{"compound": "amorphous InGaZnO4 (quenching rate = 3 K/ps) with one O atom replaced by Cl", "system": "oxygen site, original nearest neighbors: Ga 1.84 Å, In 2.06 Å, In 2.12 Å", "method": "DFT-r2SCAN", "remark": "a learned potential made the glass; not checked against measurements; one site in one model; the ion has left its site, so it's more like an interstitial near a neutral vacancy; includes a lasting rearrangement of the glass", "(+1/-1) level's depth below the conduction band minimum [eV]": -0.87}
{"compound": "SiO2 (amorphous, 4.1 surface OH per nm²)", "system": "C atom (in a molecule with no bond to the surface; bonded to 3 H and O) of intact adsorbed MeOH, adsorbed at a surface density of 0.69 × 10¹⁴ per cm²", "method": "r²SCAN on r²SCAN+rVV10 geometries", "remark": "one small patch, and a learned potential made the glass; the surface is metastable, as it has a lower form", "Bader charge on C in the ground state [e]": 0.56, "final-state partial charge on C from Bader analysis, including the charge of the core hole [e]": -0.58, "change in adsorbate Bader electron population from the ground state to the core-hole state (overestimates electron transfer)": 0.07}